Calculated properties

When a Si atom (in Cl5Si2; bonded to 2 Cl and Si, and to N of the surface) of the adsorbed product of the step N-H* + Si2Cl6 → N-Si(SiCl3)Cl2* + HCl (SiCl3 = trichlorosilyl) on NH2- and NH-covered beta-phase Si3N4(0001) (6.0 and 6.0 per nm², respectively) (coverage 0.67 per nm²) is calculated with HSE06 ΔSCF on r2SCAN+rVV10 geometries (remark: its lab check passed, but had no case like this; the product may have lower forms), the core-level Si 2p3/2 binding energy (from the vacuum level of the adsorbate-free surface, calibrated to one measured line) is 106.72 eV and the core-level Si 2p3/2 binding-energy shift (relative to the substrate's own line) is 2.05 eV.